Simulation summary

P2Sr4Te (Fd-3m, no. 227), holes in the valence band by HSE06+SOC → Seebeck coefficient at 900 K (doping 1e+18 per cm³) 797 μV/K, Seebeck coefficient at 900 K (doping 1e+19 per cm³) 599 μV/K, Seebeck coefficient at 900 K (doping 1e+20 per cm³) 400 μV/K, Seebeck coefficient at 900 K (doping 1e+21 per cm³) 203 μV/K